{"formula": "aqueous cleavage of the Si-B bond of SiH2(OH)-BH3⁻ (a cluster model of boron-doped silicon) by F⁻ with NH4⁺", "case": "3 more waters included explicitly, 1 mol dm⁻³ etchant with its components already associated, proceeds directly with no adduct", "xc": "LC-ωPBE-D3(BJ)/SMD//B3LYP-D4", "remark": "this method missed its lab check; the change with temperature is unreliable", "log10 k (Eyring, per bond, k in s⁻¹, 80 °C, 1 M preassociated etchant)": -7.3}
{"formula": "bare W(110)", "case": "band of the C-C stretch of CH3 bonded to C (mixed with the rock of CH3 bonded to C; skeletal bend at S bonded to C and three W; one mode per cell) at the reacting site after the step EtSH → SEt* + H* (EtSH dissociates at a bond to H), 1.1 nm² cell", "xc": "rev-vdW-DF2", "remark": "such values missed their lab check in r2SCAN+rVV10; the product may have lower forms", "ω_harm [1/cm]": 1032}
{"formula": "reactant complex (RC) for the ligand-exchange reaction CuI + TiCl4 → CuCl + TiCl3I in the gas phase", "case": "calculated as a singlet", "xc": "ωB97M-V//ωB97X-D3(BJ)", "remark": "not checked against measurements", "H(298 K) − ΣH(free reactants, 298 K) [kJ mol⁻¹]": -74.0}
{"formula": "free-standing (001) slab of tetragonal (P42/nmc) ZrO2 with 6 cation layers", "case": "indexing cell: 3.6 × 3.6 × 5.2 Å, adsorbate: O (as peroxide), coverage per face: 2 O per 26 Å² cell", "xc": "one-shot HSE06 on r2SCAN+rVV10 orbitals and geometries", "remark": "not checked against measurements; the bare film is only metastable", "peroxide formation energy per added O, referenced to the clean slab and O2 (negative = exothermic) [eV]": 0.585, "ionization energy shift with respect to the bare film (referenced to the bulk band edge, average of both faces) [eV]": 0.22}
{"formula": "Mo(PF3)6 on the (110) surface of molybdenum precovered with 4.6 hydrogen atoms per nm²", "case": "cell cross-section 1.75 nm^2", "xc": "rev-vdW-DF2", "remark": "this method missed its lab check on clean surfaces; a ligand is bound by another atom than usual; it binds differently on the clean surface", "adsorption energy difference from the bare surface (positive if weaker) [eV]": -0.22}
{"formula": "aluminum nitride", "case": "Sc incorporated on the Al sublattice next to Si incorporated on the Al sublattice (ScAl–SiAl), ground-state configuration in each charge state", "xc": "DFT-HSE06", "remark": "not checked against measurements", "ε(+1/0) − E_VBM at ΔV/V = -1.5% (hydrostatic) [eV]": 5.154, "ε(+1/0) − E_VBM at ΔV/V = +1.5% (hydrostatic) [eV]": 5.067, "ε(+1/0) − E_VBM at -2% biaxial (001) strain [eV]": 5.299, "ε(+1/0) − E_VBM at +2% biaxial (001) strain [eV]": 4.872, "(+1/0) charge transition level above the VBM at -1% strain under uniaxial stress along [100], most favorable defect orientation [eV]": 5.147, "(+1/0) charge transition level above the VBM at +1% strain under uniaxial stress along [100], most favorable defect orientation [eV]": 5.080}
{"formula": "the reaction SiH2I2* → SiHI2* + H* on Si-terminated tetragonal WSi2(112) precovered with 9.6 CO per nm²", "case": "1.24 nm² cell", "xc": "optB88-vdW//rev-vdW-DF2", "remark": "the same calculation in rev-vdW-DF2 missed its lab check on clean surfaces' barriers; the surface itself rearranges; the layer rearranges into a lower form than its reference; an adsorbed state may be short-lived; the layer has a lower arrangement that the search missed; counts from the reactant's rearranged layer; the search may have missed a lower arrangement of the layer; may include a further rebuilding of the surface; the layer is metastable; only an estimate, as no saddle converged; the top lies below the separated reactants or products", "forward barrier E_a,fwd, referenced to the adsorbed reactant [eV]": 1.42}
{"formula": "amorphous Ga-Zn-O with Ga:Zn = 1:1", "case": "Ga atom (bonded to 4 O; 3.60 Å from the defect) at an O vacancy holding one H (charge +1; as H on metal; the missing O was bonded to 2 Ga and 1 Zn; nearest metals Ga at 1.8 Å, Zn at 2.0 Å, Ga at 3.1 Å, Ga at 3.5 Å and Zn at 3.6 Å)", "xc": "LAK on r2SCAN geometries", "remark": "such values missed their lab check; a learned potential made the glass", "NQCC C_Q for Ga-71 [MHz]": 26.2}
{"formula": "pristine GaN(10-10)", "case": "surface N atom (bonded to 3 Ga, and to Si of the adsorbate; 0.1 Å above the adsorbate-free surface's top heavy atom) beside reacted SiH3(NiPr2) (split into C6H16NSi (on Ga and N) and H (on Ga)), adsorption density 1.01 nm⁻²", "xc": "r2SCAN+rVV10", "remark": "other products may be lower", "shortest N–Ga bond length [Å]": 1.96, "d_max(N–Ga) [Å]": 2.05, "N–Si bond length to the adsorbate [Å]": 1.73}
{"formula": "amorphous In-Ga-Zn-O (In:Ga:Zn = 1:3:6)", "case": "Zn atom (bonded to 5 O; 3.57 Å from the defect) at an O vacancy with one H 3.7 Å away (charge -1; as H on metal; the missing O was bonded to 1 Ga and 3 Zn; the metals nearest to the vacant site are Ga at 1.3 Å, Ga at 1.7 Å, Zn at 2.3 Å, Zn at 3.3 Å and Zn at 3.4 Å)", "xc": "DFT-r2SCAN", "remark": "not checked against measurements; a learned potential made the glass; metals trap two of the electrons, and in HSE06 such forms are almost never as stable as charge +1; without the cell's charged background, about 0.2 eV higher per unit of positive charge; with the core hole its sign may differ", "initial-state Zn 1s core-level shift (CLS) from the mean Zn binding energy in the defect-free film [eV]": -0.36, "Zn 1s BE shift (initial state only, same atom, defective minus pristine) [eV]": -0.03}
{"formula": "α-cristobalite SiO2(101) surface with 4.9 single silanol groups per nm²", "case": "band of the rock of CH2 bonded to C and N (mixed with the rock of CH3 bonded to C; the higher in wavenumber of 2 such; one mode per cell) at the reacting site after the step O-SiMe3* + SiH2(NEt2)2 → O-SiH2(NEt2)* + SiMe3(NEt2) (earlier: SiMe3(NMe2) binds at O-H and loses NMe2 as HNMe2), supercell cross-section 1.6 nm²", "xc": "r2SCAN+rVV10", "remark": "such values missed their lab check in r2SCAN+rVV10; the product may have lower forms", "ω_harm [1/cm]": 1220}
{"formula": "indium phosphide", "case": "C incorporated on the P sublattice next to C incorporated on the P sublattice (CP–CP), charge +1, spin 1/2, about Cs symmetry, nucleus: In with 3 P at 2.55 to 2.60 Å, with the most spin, mean of 2 alike", "xc": "PBEsol on HSE06 geometries", "remark": "this charge is never the stable one; the isotropic part lacks core polarization", "A_iso(¹¹⁵In) [MHz]": 895, "anisotropic ¹¹⁵In hyperfine interaction constant b (A∥ = a + 2b) [MHz]": 42.0}
{"formula": "AuAl", "sg": "P21/m, #11", "case": "rearranged defect that replaces one Au with C, β = 92°", "xc": "DFT-r2SCAN", "remark": "another form may be the real one", "Ω_rel (supercell size: 240 sites) [Å^3]": 2.1, "shortest defect–Al distance [Å]": 1.89, "Bader net charge of the carbon atom forming the defect [e]": -2.83}
{"formula": "(100) silicon with a 2×1 dimer reconstruction and every dimer atom singly H-terminated", "case": "etch step (*Si)2(*SiH)Si• + BCl3(g) → (*Si)2(*SiH)SiCl + BCl2(g) (the dangling bond taking Cl from BCl3), supercell cross-section 1.18 nm²", "xc": "r2SCAN+rVV10", "remark": "its k-points omit Γ, so the gap may be too wide", "E_LUMO − E_vac of the slab (after the step, any gaseous product desorbed) [eV]": -3.78}
{"formula": "elementary step HCHO* ⟶ HCO* + H* on a Ru(0001) surface precovered with hexafluoroacetylacetonate at 1.3 nm⁻²", "case": "1.59 nm² cell, hfac: hexafluoroacetylacetonate", "xc": "optB88-vdW//rev-vdW-DF2", "remark": "not checked against measurements", "reaction energy at infinite separation of the adsorbed species [eV]": -0.32}
{"formula": "the reaction SiCl2I2* → SiCl2I* + I* on Si-terminated Mo5Si3(110)", "xc": "r2SCAN+rVV10//rev-vdW-DF2", "remark": "not checked against measurements", "reaction energy at infinite separation of the adsorbed species [eV]": -1.77}